DFT results

monoclinic MgZnO₂ [C2/m] (uniaxially strained by +3% along [010]) was studied in PBEsol, where its static permittivity equals 19.2. Within PBEsol, cubic Sn₃SiC₄ [P4̄3m] (+1.5% biaxial strain parallel to (001), zero out-of-plane strain) is found to have a static permittivity of 13.6.